According to r2SCAN-D4//ωB97X-D3(BJ), gaseous AlMe2(OiPr) (name: isopropoxodimethylaluminium (DMAI)) (remark: not checked against measurements) has a vertical IP of 9.03 eV and an adiabatic IE of 8.63 eV.
According to ωB97M-V//ωB97X-D3(BJ), gaseous IrClBr3 (name: tribromochloroiridium) (remark: not checked against measurements; a ground state's spin is unsure; spin-contaminated) has a vertical IP of 9.33 eV and a vertical EA of 3.65 eV.
At the B2GP-PLYP-D3(BJ)//ωB97X-D3(BJ) level, gaseous SiF2(NEtMe) (name: (ethylmethylamido)difluorosilicon) (remark: not checked against measurements) shows a vertical IP of 8.09 eV, an adiabatic IE of 6.96 eV, a vertical EA of 0.80 eV, an AEA of 1.67 eV and a vertical electron detachment energy of the anion of 2.58 eV.
According to r2SCAN-D4//ωB97X-D3(BJ), gaseous Fe(acac) (name: (acetylacetonato)iron) (remark: not checked against measurements; a ground state's spin is unsure) has a vertical IP of 6.56 eV, an adiabatic IE of 6.19 eV and an AEA of 0.72 eV.
At the ωB97M-V//ωB97X-D3(BJ) level, gaseous IrCp (name: (cyclopentadienyl)iridium) (remark: not checked against measurements) shows a vertical IP of 6.54 eV, an adiabatic IE of 6.40 eV, a vertical EA of 0.96 eV, an AEA of 1.08 eV and a vertical electron detachment energy of the anion of 1.08 eV.
At the B2GP-PLYP-D3(BJ)//ωB97X-D3(BJ) level, gaseous Ru(cod)(CO) (name: carbonyl(1,5-cyclooctadiene)ruthenium) (remark: not checked against measurements) shows a vertical IP of 7.07 eV, an adiabatic IE of 6.60 eV, a vertical EA of 0.64 eV, an AEA of 0.90 eV and a vertical electron detachment energy of the anion of 1.24 eV.
According to PBE0-D3(BJ)//ωB97X-D3(BJ), gaseous TaEtCl (name: chloro(ethyl)tantalum) (remark: not checked against measurements; a ground state's spin is unsure) has a vertical IP of 7.11 eV, an adiabatic IP (cation undergoes rearrangement) of 6.79 eV, a vertical EA of 0.77 eV, an AEA of 0.71 eV and a vertical electron detachment energy of the anion of 1.06 eV.
At the B2GP-PLYP-D3(BJ)//ωB97X-D3(BJ) level, gaseous Rh(NH2)2 (name: diamidorhodium) (remark: not checked against measurements; an electronic state is unsure) shows a vertical IP of 8.47 eV.
According to ωB97M-V//ωB97X-D3(BJ), gaseous Ta(NEt)H3 (name: (ethylimido)trihydridotantalum) (remark: not checked against measurements) has a vertical IP of 9.70 eV, an adiabatic IE of 9.24 eV, a vertical EA of 0.46 eV, an AEA of 0.76 eV and a vertical electron detachment energy of the anion of 1.09 eV.
At the CCSD(T)//ωB97X-D3(BJ) level, gaseous BH2(tBu) (name: (tert-butyl)borane) shows a vertical IP of 10.47 eV.
According to r2SCAN-D4//ωB97X-D3(BJ), gaseous AlO2 (name: aluminium dioxide) (remark: not checked against measurements) has a vertical IP of 10.57 eV, a vertical EA of 3.74 eV, an AEA of 3.90 eV and a vertical electron detachment energy of the anion of 3.84 eV.
According to CCSD(T)//ωB97X-D3(BJ), gaseous TaO(OH)3 (name: trihydroxooxotantalum) (remark: not checked against measurements) has a vertical IP of 11.83 eV and an adiabatic IE of 10.30 eV.
At the r2SCAN-D4//ωB97X-D3(BJ) level, gaseous Sn(OH)(acac) (name: (acetylacetonato)(hydroxo)tin) (remark: not checked against measurements) shows a vertical IP of 8.62 eV, an adiabatic IE of 8.06 eV, a vertical EA of 0.27 eV, an AEA of 0.71 eV and a vertical electron detachment energy of the anion of 1.04 eV.
According to B2GP-PLYP-D3(BJ)//ωB97X-D3(BJ), gaseous Co(SiCl3)(CO)2 (name: dicarbonyl(trichlorosilyl)cobalt) (remark: not checked against measurements; a ground state's spin is unsure) has a vertical IP of 8.38 eV.
According to PBE0-D3(BJ)//ωB97X-D3(BJ), gaseous Sn(vinyl)4 (name: tetravinyltin) (remark: not checked against measurements) has a vertical IP of 8.96 eV and an adiabatic IE of 8.34 eV.
At the CCSD(T)//ωB97X-D3(BJ) level, gaseous ZrCpF (name: (cyclopentadienyl)fluorozirconium) (remark: not checked against measurements) shows a vertical IP of 6.21 eV, an adiabatic IE of 6.15 eV and a vertical EA of 0.52 eV.
At the r2SCAN-D4//ωB97X-D3(BJ) level, gaseous WI2 (name: tungsten diiodide) (remark: not checked against measurements) shows a vertical IP of 7.62 eV, an adiabatic IE of 7.58 eV and an AEA of 2.30 eV.
At the B2GP-PLYP-D3(BJ)//ωB97X-D3(BJ) level, gaseous Ir(OMe) (name: methoxoiridium) (remark: not checked against measurements; not a one-electron transition, so may not be a spectrum's first strong band) shows a vertical IP of 8.30 eV.
According to B2GP-PLYP-D3(BJ)//ωB97X-D3(BJ), gaseous NiF(acac) (name: (acetylacetonato)fluoronickel) (remark: not checked against measurements) has a vertical IP of 9.31 eV, an AEA of 1.79 eV and a vertical electron detachment energy of the anion of 2.11 eV.
At the r2SCAN-D4//ωB97X-D3(BJ) level, gaseous Hf(NMe2)(OH) (name: (dimethylamido)(hydroxo)hafnium) (remark: not checked against measurements) shows a vertical IP of 6.07 eV, an adiabatic IE of 5.66 eV, an AEA of 0.44 eV and a vertical electron detachment energy of the anion of 0.66 eV.
According to r2SCAN-D4//ωB97X-D3(BJ), gaseous RuH2F2 (name: difluorodihydridoruthenium) (remark: not checked against measurements) has a vertical IP of 10.53 eV, an adiabatic IP (cation undergoes rearrangement) of 9.33 eV, a vertical EA of 1.18 eV, an AEA of 1.71 eV and a vertical electron detachment energy of the anion of 2.16 eV.
At the CCSD(T)//ωB97X-D3(BJ) level, gaseous tBuCHO (name: 2,2-dimethylpropanal) shows a vertical IP of 9.78 eV and an adiabatic IE of 9.48 eV.
According to r2SCAN-D4//ωB97X-D3(BJ), gaseous SnCl4(NMe3) (name: tetrachloro(trimethylamine)tin) (remark: not checked against measurements) has a vertical IP of 9.85 eV, an IE_ad (cation made up of loosely associated fragments) of 7.96 eV, a vertical EA of 0.93 eV, an AEA of 2.24 eV and a vertical electron detachment energy of the anion of 3.01 eV.
According to r2SCAN-D4//ωB97X-D3(BJ), gaseous Ge(OH)(OtBu) (name: (tert-butoxo)(hydroxo)germanium) (remark: not checked against measurements) has a vertical IP of 9.04 eV, an adiabatic IE of 8.71 eV, an AEA of 0.28 eV and a vertical electron detachment energy of the anion of 0.70 eV.